Simulation summary

compound & case & functional & remark & result \\
\hline
aqueous-phase acidic hydrolysis of the silicon–nitrogen bond by H$_3$O⁺ in silicon nitride modeled as the Si(NH$_2$)$_2$F-NH$_2$ cluster & 3 additional explicit H₂O, etchant at 1 mol L⁻¹, associative reaction path & r²SCAN-D4/SMD//B3LYP-D4 & this method missed its lab check & reactant-complex free energy at 25 °C, referenced to the free reactants -8.6 kJ/mol; free energy of the Si–O bond-forming transition state TS1 relative to the isolated reactants at 25 °C 3.4 kJ/mol; Gibbs free energy of the first intermediate (adduct) relative to the separated reactants at 25 °C -30.4 kJ/mol; ΔG(IM2) relative to isolated reactants (adduct, T = 25 °C) -30.3 kJ/mol; ΔG(separated reactants → adduct IM3) at 25 °C -27.5 kJ/mol; ΔG$_{IM4}$ relative to the sum of the isolated reactants (adduct, T = 25 °C) -89.3 kJ/mol \\
aqueous-phase scission of the silicon–oxygen bond in Si(OH)$_3$-OSiH$_3$ (a molecular model for SiO$_2$) by the H$_2$F$_3$⁻ ion & 3 additional explicit H₂O, etchant at 1 mol L⁻¹, associative reaction path & ωB97M-V/C-PCM//B3LYP-D4 & this method missed its lab check & reactant-complex free energy at 25 °C, referenced to the free reactants 18.9 kJ/mol; free energy of TS1 (Si–F formation with H transfer) relative to the isolated reactants at 25 °C 48.2 kJ/mol; Gibbs free energy of the first intermediate (adduct) relative to the separated reactants at 25 °C 30.3 kJ/mol; G$_{rel}$ of the 2nd TS (H transfer, 25 °C, reference: reactants at infinite separation) 37.8 kJ/mol; ΔG(IM2) relative to isolated reactants (adduct, T = 25 °C) 32.7 kJ/mol; Gibbs free energy of TS3 (H transfer) relative to the separated reactants at 25 °C 44.3 kJ/mol \\
Si–O bond-breaking step in the wet etching of SiO$_2$ (modeled by the SiF$_3$-OSiH$_3$ cluster) by aqueous HO$_2$⁻ with retention of the etchant's O–O bond & 3 additional explicit H₂O, etchant at 1 mol L⁻¹, associative reaction path & PBE0-D3(BJ)/SMD//B3LYP-D4 & this method missed its lab check & reactant-complex free energy at 25 °C, referenced to the free reactants 24.4 kJ/mol; Gibbs free energy of the first intermediate (adduct) relative to the separated reactants at 25 °C -52.0 kJ/mol; relative free energy of TS2 at 25 °C (Si-O bond formation, separated reactants taken as zero) -28.1 kJ/mol; ΔG(IM2) relative to isolated reactants (adduct, T = 25 °C) -36.0 kJ/mol; free energy of the third transition state (3 hydrogen transfers) relative to the isolated reactants at 25 °C -14.3 kJ/mol; ΔG(separated reactants → adduct IM3) at 25 °C -37.4 kJ/mol \\
hydrolysis of the Ge–Ge bond in the SiGe cluster model GeH(SiH$_3$)$_2$-GeH$_3$ in aqueous solution & +3 explicit H2O, pure H2O, direct, no adduct & LC-ωPBE-D3(BJ)/SMD//B3LYP-D4 & this method missed its lab check & reactant-complex free energy at 25 °C, referenced to the free reactants 18.7 kJ/mol; free energy ΔG at 25 °C of the first activated complex, in which Ge-O forms as Ge-Ge breaks, taking the separated reactants as zero 205.4 kJ/mol; ΔG of the intermediate vs. separated reactants (bond broken, new group bound to the center, 25 °C) 187.3 kJ/mol; Gibbs free energy of the product complex relative to the separated reactants at 25 °C 49.5 kJ/mol \\
aqueous reaction between the OH⁻ anion and Si(OH)$_2$F-F that breaks the Si–F bond & 3 additional explicit H₂O, etchant at 1 mol L⁻¹, associative reaction path & PBE0-D3(BJ)/SMD//B3LYP-D4 & this method missed its lab check & reactant-complex free energy at 25 °C, referenced to the free reactants -37.9 kJ/mol; free energy of TS1 (Si–O formation with H transfer) relative to the isolated reactants at 25 °C 18.7 kJ/mol; Gibbs free energy of the intermediate (adduct) relative to the separated reactants at 25 °C -49.7 kJ/mol; ΔG(isolated reactants → transition state 2) for cleavage of the Si–F bond at 25 °C -28.0 kJ/mol; Gibbs free energy of the product complex relative to the separated reactants at 25 °C -55.0 kJ/mol \\
aqueous cleavage of the Zn-O bond of Zn(OH)(H2O)2-OIn(OH)2(H2O) (a cluster model of an oxide of In, Ga, Zn or Sn, such as IGZO or ITO) by acid hydrolysis with H3O⁺ & 3 additional explicit water molecules, 1 M etchant, hydrolysis & r²SCAN-D4/SMD//B3LYP-D4 & this method missed its lab check; includes the metal's uptake of water; the metal may hold too few waters; forms with a further bridge, which can be much lower, were left out & reactant-complex free energy at 25 °C, referenced to the free reactants -57.4 kJ/mol; Gibbs free energy of activation for Zn–O bond cleavage at 25 °C relative to the separated reactants -29.1 kJ/mol; Gibbs free energy of the product complex relative to the separated reactants at 25 °C -42.7 kJ/mol \\
the aqueous oxidation of the Ge-H bond of GeH3-H by H2O2 & 3 further explicit waters, etchant at 1 mol/L, one-step oxidation & DLPNO-CCSD(T)/CBS//B3LYP-D4 plus ωB97M-V/SMD solvation & this method missed its lab check & reactant-complex free energy at 25 °C, referenced to the free reactants 27.8 kJ/mol; Gibbs energy barrier at 25 °C measured from the free reactants (Ge-H and O-O bond scission, Ge-O and H-O bond formation, transfer of 4 H) 139.3 kJ/mol; Gibbs free energy of the product complex relative to the separated reactants at 25 °C -347.8 kJ/mol \\
Si-Si bond cleavage by aqueous HF$_2$⁻ in the Si(OSiH$_3$)(SiH$_3$)$_2$-SiH$_3$ cluster model of silicon beneath its native oxide & 3 extra explicit H2O, [etchant] = 1 M, direct route, no adduct & ωB97M-V/C-PCM//B3LYP-D4 & this method missed its lab check & reactant-complex free energy at 25 °C, referenced to the free reactants 40.7 kJ/mol; Gibbs free energy of TS1 (Si–F formation, Si–Si cleavage and H transfer) relative to the separated reactants at 25 °C 100.7 kJ/mol; ΔG of the intermediate vs. separated reactants (bond broken, new group bound to the center, 25 °C) 78.5 kJ/mol; Gibbs free energy of the product complex relative to the separated reactants at 25 °C -86.3 kJ/mol \\
aqueous-phase Si-H cleavage reaction between HF and the Si(SiH$_3$)(OH)$_2$-H cluster representing silicon & 3 additional explicit H₂O, etchant at 1 mol L⁻¹, associative reaction path & LC-ωPBE-D3(BJ)/SMD//B3LYP-D4 & this method missed its lab check & reactant-complex free energy at 25 °C, referenced to the free reactants 17.3 kJ/mol; free energy of TS1 (Si–F formation with H transfer) relative to the isolated reactants at 25 °C 53.0 kJ/mol; Gibbs free energy of the intermediate (adduct) relative to the separated reactants at 25 °C 45.7 kJ/mol; ΔG‡ of TS2 (Si–H scission with H transfer, 25 °C) measured from the separated reactants 68.3 kJ/mol; Gibbs free energy of the product complex relative to the separated reactants at 25 °C -85.4 kJ/mol \\
Si-H bond oxidation by H$_2$O$_2$ in water (SiGe cluster model Si(GeH$_3$)(OH)$_2$-H) & 1 M etchant, +3 explicit H2O, multi-step oxidation & LC-ωPBE-D3(BJ)/SMD//B3LYP-D4 & this method missed its lab check & reactant-complex free energy at 25 °C, referenced to the free reactants 20.8 kJ/mol; Gibbs free energy of the intermediate (adduct) relative to the separated reactants at 25 °C 84.4 kJ/mol; free energy of the second transition state (H–O bond forming, Si–H and O–O bonds breaking, hydrogen transfer) with respect to the isolated reactants at 25 °C 142.4 kJ/mol; Gibbs free energy of the product complex relative to the separated reactants at 25 °C -436.2 kJ/mol \\
the aqueous oxidation of the Ga-P bond of Ga(OH)2(H2O)-PH2 (a cluster model of GaP) by HO2⁻ & 3 further explicit waters, etchant at 1 mol/L, multistep oxidation & PBE0-D3(BJ)/SMD//B3LYP-D4 & this method missed its lab check; includes the metal's uptake of water; the metal may hold too few waters & reactant-complex free energy at 25 °C, referenced to the free reactants -50.4 kJ/mol; Gibbs energy of the first transition state relative to the separated reactants (P-O forms and O-O breaks, 25 °C) 38.3 kJ/mol; Gibbs energy of the first intermediate relative to the separated reactants (with the bond whole and no new group other than water on the metal after the oxidant has split, 25 °C) -308.2 kJ/mol; ΔG(TS2, 2 H transfers) vs. separated reactants at 25 °C -311.3 kJ/mol; Gibbs energy of the second intermediate relative to the separated reactants (with the bond whole and no new group other than water on the metal after the oxidant has split, 25 °C) -376.4 kJ/mol; Gibbs energy of the third transition state relative to the separated reactants (Ga-O forms, Ga-P breaks and 2 H transfers, 25 °C) -315.1 kJ/mol \\
HF-mediated Si–O bond hydrolysis in Si(OH)F$_2$–OSiH$_3$ (SiO$_2$ cluster model) in water & 3 additional explicit H₂O, etchant at 1 mol L⁻¹, associative reaction path & r²SCAN-D4/SMD//B3LYP-D4 & this method missed its lab check & reactant-complex free energy at 25 °C, referenced to the free reactants 11.9 kJ/mol; free energy of the Si–O bond-forming transition state TS1 relative to the isolated reactants at 25 °C 37.8 kJ/mol; Gibbs free energy of the first intermediate (adduct) relative to the separated reactants at 25 °C 23.1 kJ/mol; ΔG(TS2, 3 H transfers) vs. separated reactants at 25 °C 33.4 kJ/mol; ΔG(IM2) relative to isolated reactants (adduct, T = 25 °C) 27.3 kJ/mol; Gibbs free energy of TS3 (H transfer) relative to the separated reactants at 25 °C 42.0 kJ/mol \\
the aqueous cleavage of the Si-H bond of Si(OH)2F-H by HF & 3 further explicit waters, etchant at 1 mol/L, associative path & r²SCAN-D4/SMD//B3LYP-D4 & this method missed its lab check & reactant-complex free energy at 25 °C, referenced to the free reactants 10.3 kJ/mol; Gibbs free energy of the first transition state (Si-F bond formation and 2 H transfers) relative to the separated reactants at 25 °C 26.1 kJ/mol; Gibbs free energy of the intermediate (adduct) relative to the separated reactants at 25 °C 13.5 kJ/mol; ΔG‡ of TS2 (Si–H scission with H transfer, 25 °C) measured from the separated reactants 50.1 kJ/mol; Gibbs free energy of the product complex relative to the separated reactants at 25 °C -87.6 kJ/mol \\
aqueous cleavage of the Si-O bond of SiF3-OSi(OH)3 (a cluster model of SiO2) by water (helped by NH4⁺) & 3 additional explicit H₂O, etchant at 1 mol L⁻¹, associative reaction path & LC-ωPBE-D3(BJ)/SMD//B3LYP-D4 & this method missed its lab check & reactant-complex free energy at 25 °C, referenced to the free reactants 23.9 kJ/mol; free energy of the Si–O bond-forming transition state TS1 relative to the isolated reactants at 25 °C 28.2 kJ/mol; Gibbs free energy of the first intermediate (adduct) relative to the separated reactants at 25 °C 14.6 kJ/mol; G$_{rel}$ of the 2nd TS (H transfer, 25 °C, reference: reactants at infinite separation) 17.9 kJ/mol; ΔG(IM2) relative to isolated reactants (adduct, T = 25 °C) 9.4 kJ/mol; Gibbs free energy of TS3 (H transfer) relative to the separated reactants at 25 °C 29.7 kJ/mol \\
aq. HO$_2$⁻ oxidation of SiF$_3$-GeH$_3$ (Si-Ge bond, cluster model for SiGe) & 1 M etchant, +3 explicit H2O, multi-step oxidation & PBE0-D3(BJ)/SMD//B3LYP-D4 & this method missed its lab check & reactant-complex free energy at 25 °C, referenced to the free reactants 24.1 kJ/mol; Gibbs free energy of the intermediate (adduct) relative to the separated reactants at 25 °C -49.7 kJ/mol; Gibbs free energy of TS2 (Ge–O bond formation, Si–Ge and O–O bond cleavage, H transfer) relative to the separated reactants at 25 °C -23.4 kJ/mol; Gibbs free energy of the product complex relative to the separated reactants at 25 °C -503.6 kJ/mol \\
aqueous cleavage of the Si-C bond of SiF-CH2 at a corner of the cage Si4(CH2)6, whose other corners bear H (a cluster model of SiC) by F⁻ & 3 additional explicit H₂O, etchant at 1 mol L⁻¹, associative reaction path & PBE0-D3(BJ)/SMD//B3LYP-D4 & this method missed its lab check & reactant-complex free energy at 25 °C, referenced to the free reactants 34.9 kJ/mol; free energy of the Si–F bond-forming transition state TS1 relative to the isolated reactants at 25 °C 102.7 kJ/mol; Gibbs free energy of the intermediate (adduct) relative to the separated reactants at 25 °C 98.6 kJ/mol; Gibbs free energy of TS2 (Si–C bond cleavage with 2 H transfers) relative to the separated reactants at 25 °C 169.3 kJ/mol; Gibbs free energy of the product complex relative to the separated reactants at 25 °C -10.2 kJ/mol \\
aqueous cleavage of the Hf-N bond of Hf(NH2)3-NHHf(NH2)3 (a cluster model of a nitrogen-rich nitride of Hf) by H3PO4 & 3 additional explicit water molecules, 1 M etchant, pathway in which the metal first binds the incoming group & ωB97M-V/C-PCM//B3LYP-D4 & this method missed its lab check; includes the metal's uptake of water; the metal may hold too few waters; forms with a further bridge, which can be much lower, were left out & reactant-complex free energy at 25 °C, referenced to the free reactants -415.0 kJ/mol; free energy of the Hf–O bond-forming transition state TS1 relative to the isolated reactants at 25 °C -415.0 kJ/mol; relative free energy ΔG of IM1 at 25 °C (bond still intact, new ligand other than water at the metal centre, separated reactants taken as zero) -539.6 kJ/mol; G$_{rel}$ of the 2nd TS (H transfer, 25 °C, reference: reactants at infinite separation) -496.8 kJ/mol; second-intermediate free energy referenced to the free reactants (bond not yet broken, entering group other than water bonded to the metal, 25 °C) -509.3 kJ/mol; Gibbs free energy of TS3 (Hf-O bond formation) relative to the separated reactants at 25 °C -496.6 kJ/mol \\
breaking of the Ge-O bond in a cluster model of GeO$_2$, Ge(OH)$_2$F-OGe(OH)$_3$, on reaction with HF in the aqueous phase & 3 additional explicit H₂O, etchant at 1 mol L⁻¹, associative reaction path & ωB97M-V/SMD//B3LYP-D4 & this method missed its lab check & reactant-complex free energy at 25 °C, referenced to the free reactants 13.6 kJ/mol; free energy of TS1 (Ge–F formation with H transfer) relative to the isolated reactants at 25 °C 18.1 kJ/mol; Gibbs free energy of the first intermediate (adduct) relative to the separated reactants at 25 °C -1.2 kJ/mol; ΔG(IM2) relative to isolated reactants (adduct, T = 25 °C) -1.5 kJ/mol; Gibbs free energy of TS3 (Ge-O bond formation) relative to the separated reactants at 25 °C 11.0 kJ/mol; ΔG(separated reactants → adduct IM3) at 25 °C -3.8 kJ/mol \\
oxidation of the Si-H bond in the SiGe cluster model SiH(GeH$_3$)$_2$-H by aqueous peracetic acid & 3 additional explicit water molecules, 1 M etchant, single-step oxidation & ωB97M-V/C-PCM//B3LYP-D4 & this method missed its lab check & reactant-complex free energy at 25 °C, referenced to the free reactants 37.6 kJ/mol; Gibbs free energy of the product complex relative to the separated reactants at 25 °C -381.2 kJ/mol \\
aqueous reaction in which H$_2$O$_2$ oxidizes the germanium cluster model GeH(GeH$_3$)$_2$-H at its Ge–H bond & 6 additional explicit water molecules, 1 M etchant, single-step oxidation & r²SCAN-D4/SMD//B3LYP-D4 & this method missed its lab check & reactant-complex free energy at 25 °C, referenced to the free reactants 28.1 kJ/mol; Gibbs energy of the transition state relative to the separated reactants (Ge-O forms, H-O forms, Ge-H breaks, O-O breaks and H transfer, 25 °C) 89.0 kJ/mol; Gibbs free energy of the product complex relative to the separated reactants at 25 °C -334.5 kJ/mol \\
aqueous cleavage of the Ti-N bond of Ti(OOH)(OH)2-NHTi(OH)3 (a cluster model of titanium nitride in peroxide) by HCl & 3 extra explicit H2O, [preassociated etchant] = 1 M, via initial coordination of the entering group to the metal & r²SCAN-D4/SMD//B3LYP-D4 & this method missed its lab check; includes the metal's uptake of water; the metal may hold too few waters; forms with a further bridge, which can be much lower, were left out & reactant-complex free energy at 25 °C, referenced to the free reactants -16.2 kJ/mol; free energy of the Ti–Cl bond-forming transition state TS1 relative to the isolated reactants at 25 °C 20.9 kJ/mol; G$_{rel}$ of the intermediate after coordination of a new non-water ligand to the metal and before bond cleavage (25 °C, reference: separated reactants) -17.2 kJ/mol; ΔG(isolated reactants → transition state 2) for cleavage of the Ti–N bond at 25 °C 7.6 kJ/mol; Gibbs free energy of the product complex relative to the separated reactants at 25 °C -61.4 kJ/mol \\
the aqueous oxidation of the Si-H bond of Si(SiH3)(NH2)(OH)-H (a cluster model of silicon with nitrogen) by HO2⁻ & 3 further explicit waters, etchant at 1 mol/L, multistep oxidation & r²SCAN-D4/SMD//B3LYP-D4 & this method missed its lab check & reactant-complex free energy at 25 °C, referenced to the free reactants -10.0 kJ/mol; free energy of the Si–O bond-forming transition state TS1 relative to the isolated reactants at 25 °C 17.3 kJ/mol; Gibbs free energy of the intermediate (adduct) relative to the separated reactants at 25 °C -0.9 kJ/mol; free energy of the second transition state (H–O bond forming, Si–H and O–O bonds breaking, hydrogen transfer) with respect to the isolated reactants at 25 °C 0.7 kJ/mol; Gibbs free energy of the product complex relative to the separated reactants at 25 °C -449.5 kJ/mol \\
the aqueous cleavage of the Si-O bond of Si(CH3)2(CH2OC(O)(C(CH3)(=CH2)))-OCH2CH3 by acid hydrolysis with H3O⁺ & 3 further explicit waters, etchant at 1 mol/L, associative path & ωB97M-V/C-PCM//B3LYP-D4 & this method missed its lab check & reactant-complex free energy at 25 °C, referenced to the free reactants 23.0 kJ/mol; free energy of TS1 (Si–O formation with H transfer) relative to the isolated reactants at 25 °C 64.6 kJ/mol; Gibbs free energy of the intermediate (adduct) relative to the separated reactants at 25 °C 53.3 kJ/mol; Gibbs free energy ΔG at 25 °C of the second transition state, in which the Si–O bond breaks and H is transferred, referenced to infinitely separated reactants 66.8 kJ/mol; Gibbs free energy of the product complex relative to the separated reactants at 25 °C 15.1 kJ/mol \\
HF attack on Ga(OH)$_2$(H$_2$O)–OZn(OH)(H$_2$O)$_2$ with rupture of the Ga–O bond in aqueous solution (molecular model of indium, gallium, zinc or tin oxides such as IGZO or ITO) & 3 additional explicit water molecules, 1 M etchant, pathway in which the metal first binds the incoming group & ωB97M-V/SMD//B3LYP-D4 & this method missed its lab check; includes the metal's uptake of water; the metal may hold too few waters; forms with a further bridge, which can be much lower, were left out & reactant-complex free energy at 25 °C, referenced to the free reactants -22.2 kJ/mol; free energy of the Ga–F bond-forming transition state TS1 relative to the isolated reactants at 25 °C 2.8 kJ/mol; G$_{rel}$ of the intermediate after coordination of a new non-water ligand to the metal and before bond cleavage (25 °C, reference: separated reactants) -20.2 kJ/mol; ΔG(isolated reactants → transition state 2) for cleavage of the Ga–O bond at 25 °C 2.4 kJ/mol; Gibbs free energy of the product complex relative to the separated reactants at 25 °C -14.4 kJ/mol \\